DFT results

We ran r2SCAN on gamma2-Mn5Al8 (space group R3m) and found that its bulk modulus is 87 GPa. We ran HSE06, on the structure from r²SCAN on MgO (space group Fm-3m, #225) and found that its electronic permittivity in HSE06 is 2.97. Experiment gives MgO (Fm-3m) an electronic permittivity of 2.95 (NaCl type, infrared reflectivity oscillator fit). When Ni2PuGe2 (space group I4/mmm, #139) is calculated with r2SCAN, the largest atomic moment is 4.94 μB, the magnetisation is 0.00 T, the size of the spin polarisation at Fermi level is 0.00 % and the lead of parallel spins over the best other order is -13 meV per magnetic atom. We ran r2SCAN on WAl2O6 (space group P-31m, #162) and found that its bulk modulus is 270 GPa. When Ga7PdBa2 (space group P-4m2, #115) is calculated with r2SCAN, the density is 6.54 g/cm³, the energy above competing phases is 22 meV/atom, the cohesive energy is 3.35 eV/atom and the states at Fermi level is 0.47 per eV per atom. We ran r2SCAN on ZrY2O5 (space group C2/m, #12) and found that its bulk modulus is 156 GPa. When the (110) surface of Th2CI3 (space group Ibam) is calculated with r2SCAN (remark: perhaps lowered by a distortion), the surface energy is 0.21 J/m2. When In7Te10 (space group R32, #155) is calculated with r²SCAN+rVV10, the magnetic moment is 0.00 μB/atom. When CuAl2-type NiTa2 is calculated with r2SCAN, the resistivity at 300 K is 39.7 μΩ cm. When Ba10Bi4O3 (space group I4/mmm) is calculated with r²SCAN+rVV10, with independent particles, the film's extinction coefficient k at 365 nm is 1.74 and the film's refractive index n at 365 nm is 2.55. When ordered In0.5Al0.5Sb (space group I-42d, #122) is calculated with HSE06, the volume is 32.0 Å³/atom. We ran r²SCAN+rVV10 on the (110) surface of Ba2CuSn3 (space group Fmmm) and found that its work function is 3.39 eV. We ran r2SCAN on γ-TeO2 (space group P212121) and found that its lattice thermal conductivity in its best direction at 300 K by the Boltzmann equation in r2SCAN is 2.92 W/(m K). We ran a photodiode's simulation (drift-diffusion, with HSE06's gap and AMSET on r²SCAN's bands) on ilmenite-type SnMgO3 (remark: for evenly absorbed light, since the calculation absorbs none) and found that its photodiode bandwidth is 13.57 GHz and its saturation current density is 5900.3 A/cm². We ran r²SCAN+rVV10 on RuAgSn4 (space group I4/mcm) and found that its bulk modulus is 97 GPa. We ran full matrix elements in PBEsol, on HSE06's bands on TiCu2Ag2S4 (space group I-42m, #121) (remark: not converged) and found that its hole mobility from full matrix elements is 51 cm²/(V s). We ran r2SCAN on a (111)-oriented surface of PdNb3 (space group Pm-3n, #223) and found that its surface energy is 2.39 J/m2. When Ti2Sc2O7 (space group Fd-3m, #227) is calculated with HSE06, the magnetic moment is 0.00 μB/atom. We ran r2SCAN on PtCaGe (space group Pnma, #62) and found that its shear modulus is 40 GPa and its Young's modulus is 105 GPa. When a (110)-oriented surface of K3SbSe3 (space group P213, #198) is calculated with r²SCAN+rVV10, the surface energy is 0.32 J/m2. We ran r²SCAN+rVV10 on a (110)-oriented surface of AuSbTe (space group C2/c, #15) and found that its ionization potential is 4.88 eV. We ran r2SCAN on Be4TcNb (space group P63mc, #186) and found that its bulk modulus is 196 GPa. We ran HSE06, on the structure from r²SCAN on BaSi4O9 (space group P-6c2) and found that its electronic permittivity in HSE06 is 2.70. We ran r2SCAN on a (10-17)-oriented surface of CuCo3Sc2 (space group R-3m, #166) and found that its work function is 3.67 eV. We ran r2SCAN on β-Lu2Si2O7 and found that its density is 6.24 g/cm³, its energy above competing phases is -20 meV/atom and its cohesive energy is 6.93 eV/atom. Measurements on it find a density of 6.23 g/cm³ (thortveitite type, monoclinic). We ran r²SCAN+U on the (001) surface of Ni2CrO2(BO3) (space group Pbam) and found that its surface energy is 1.50 J/m2. When P2O5 (space group Fdd2, #43) is calculated with HSE06, the calculated band gap is 7.67 eV. In the lab, P2O5 (amorphous) shows an optical gap of 8.6 eV (UV absorption edge). When Al5Hf4 (space group I4/mmm, #139) is calculated with r2SCAN, the formation energy is -0.40 eV/atom. We ran r2SCAN on TiSc2N3 (space group P-3m1, #164) and found that its density is 4.68 g/cm³, its energy above competing phases is 1 meV/atom, its cohesive energy is 6.62 eV/atom and its states at Fermi level is 0.22 per eV per atom. When ordered AgIn0.5Ga0.5Se2 (space group I-4, #82) is calculated with MPB, on r²SCAN with the gap of HSE06, the least pitch of two waveguides at 1550 nm is 1400 nm. When a (001)-oriented surface of InSbS3 (space group Pnma, #62) is calculated with r²SCAN+rVV10, the ionization potential is 6.18 eV. When GeBrF3 (space group Cmc21, #36) is calculated with HSE06+D3, the volume is 21.7 Å³/atom.